Calculations on a two-dimensional (2D) nanosheet of titanium(IV) selenide with DFT (r2SCAN) yield a mean distance to the nearest neighbour of 2.556 Å, a height between the outermost atoms of 3.044 Å, a lattice constant a of 3.556 Å and a mean distance from the Se site to its 3 nearest neighbours of 2.556 Å.

Calculations on the Mo-Co compound Mo$_5$Co (C2/m, No. 12) with r²SCAN+rVV10 (remark: doubtful: it includes the strain energy of another functional's geometry) yield a formation energy of 0.34 eV per atom.

Calculations on Zn5SnSe4Te2 (Pmm2) with BLYP yield a density of states within about 0.4 eV of the Fermi level of 0.314 states/eV per atom.

With DFT (r2SCAN), we obtain for InLuGe2O7 (C2/m) (on the lattice of InScGe2O7) a median energy of the optical transitions of 10.65 eV.

Calculations on IrNiCu3Al5 (Cm) with DFT-LDA yield a density of states within about 0.2 eV of the Fermi level of 0.312 states/eV per atom.

With DFT (PBEsol), we obtain for CsRbLi$_2$SnO$_4$ (P-1, No. 2) a formation energy of -1.74 eV per atom.

Calculations on Fr$_2$KI$_3$ (francium potassium iodide) (P-3m1, No. 164) (P-3m1 configuration, 17% heteroatomic pairs) with hybrid DFT (HSE06) yield an energy relative to the P-3m1 order with 33% unlike pairs of 0.427 meV/atom.

With WC, we obtain for dicalcium cuprate (Immm, No. 71) (pressurized to 20 GPa) a density of states within about 0.2 eV of the Fermi level of 0.109 states/eV per atom.

With MS-PBEl, we obtain for C$_{20}$H$_{12}$N$_4$NiS$_8$ (P-1, No. 2) (pressurized to 4 GPa) a density of states within about 0.4 eV of the Fermi level of 0.090 states/eV per atom, a spin polarisation near the Fermi level of -13.13 % and a largest spin moment on one atom of 0.251 μB.

Calculations on PbZn$_5$Se$_2$Te$_4$ (P3m1, No. 156) with DFT (PBEsol) yield a volume of 28.2 Å³ per atom.

Calculations on the Ta-Au compound TaAu$_2$ (Cmmm, No. 65) with revTPSS (remark: doubtful: it includes the strain energy of another functional's geometry) yield a formation energy of 0.12 eV per atom.

With DFT (PBEsol), we obtain for LiNbRuGe (lithium niobium ruthenium germanide) (F-43m, No. 216) a mean electron effective mass of 0.33 electron masses.

Calculations on K$_2$SnCl$_4$I$_2$ (I4/mmm, No. 139) with DFT (PBEsol) yield a hole mass (harmonic mean over directions) of 1.066 m_e and a median energy of the optical transitions of 7.191 eV.

With SevenNet-l3i5 (machine-learned potential), we obtain for Fe$_8$Co$_4$SiGe$_3$ (P-43m, No. 215) a volume of 11.5 Å³ per atom.

With r²SCAN+D3(BJ)-ATM, we obtain for Hf$_4$N$_2$O$_5$ (I4cm, No. 108) a formation energy of -3.22 eV per atom.

With hybrid DFT (HSE06), we obtain for Ge$_5$Si$_2$ (R3m, No. 160) a calculated band gap of 1.02 eV.

Calculations on Sc4Ru3Pd (I4/mmm) with PET-MAD-S 1.6 (machine-learned potential) yield a formation energy of -0.74 eV per atom.

With DFT (r2SCAN), we obtain for RbReO$_3$Cl (P2$_1$/m, No. 11) a density of 4.650 g/cm³, a mean distance to the nearest neighbour of 2.197 Å, a lattice constant a of 6.516 Å, a lattice constant b of 3.990 Å, a lattice constant c of 10.28 Å and a β of the conventional cell of 108.4 °.

With PET-OMAD-S (machine-learned potential), we obtain for YBiO2Se (Cmcm) (-1.2% biaxial strain in the (100) plane) a volume of 17.2 Å³ per atom.

Calculations on FePt3Ni2 (P-1) (C2/m order) with r²SCAN+rVV10 yield a density of states within about 0.4 eV of the Fermi level of 0.823 states/eV per atom, a spin polarisation near the Fermi level of -56.91 % and a largest spin moment on one atom of 3.324 μB.

Calculations on the Fe-Pd-Co-Pt compound FePd$_2$Co$_2$Pt$_4$ (Cm, No. 8) (lattice fixed to that of FeCu$_2$Co$_2$Pt$_4$) with DFT (PBEsol) yield a net magnetic moment of 0.93 μB per atom.

With vdW-DF-C09, we obtain for NaCuIn$_2$Se$_4$ (sodium copper indium selenide) (Aem2, No. 39) a volume of 27.8 Å³ per atom.

Calculations on Sn$_2$BeCd$_3$Se$_6$ (tin beryllium cadmium selenide) (P3m1, No. 156) with hybrid DFT (HSE06) yield a formation energy of -0.48 eV per atom.

Calculations on ZrSnPtSe$_6$ (zirconium tin platinum selenide) (P3m1, No. 156) (+1% (0001) biaxial strain) with HSE06+D3 yield a strain normal to the (0001) plane of -1.129 %.

With Stillinger-Weber (force field), we obtain for ordered Cd$_{0.5}$Hg$_{0.5}$Se (R3m, No. 160) a volume of 27.9 Å³ per atom.

Calculations on Y$_3$Pd$_4$As$_4$ (yttrium palladium arsenide) (Immm, No. 71) with PET-OMat-S (machine-learned potential) (remark: without LO-TO splitting) yield a highest zone-center phonon frequency of 274 cm⁻¹.

With r²SCAN+D3(BJ), we obtain for tetragonal CHN (pressurized to 1 GPa) (remark: doubtful) a hole mass (harmonic mean over directions) of 2.389 m_e.

Calculations on ordered CoGe$_{1.5}$Si$_{0.5}$ (Aem2, No. 39) with DFT (PBEsol) yield a formation energy of -0.30 eV per atom.

With DFT (r2SCAN), we obtain for PbSnZnSe$_3$ (lead tin zinc selenide) (I4mm, No. 107) (pressurized to 3 GPa) a volume of 24.6 Å³ per atom.

With DFT (PBEsol), we obtain for Cs2GeClBr3 (Immm) (-3% biaxial strain in the (001) plane) a mean electron effective mass of 0.13 electron masses.

With DFT (r2SCAN), we obtain for KInF$_3$ (potassium indium fluoride) (R3, No. 146) a volume of 18.9 Å³ per atom.

With SevenNet-0 (machine-learned potential), we obtain for strontium hexafluorogermanate (R-3, No. 148) a bulk modulus of 9 GPa.